Simulation summary

Q: What does r2SCAN+rVV10 give for Zr2GeTe2 (space group R-3m)?
A: The total magnetic moment per atom is 0.00 μB/atom.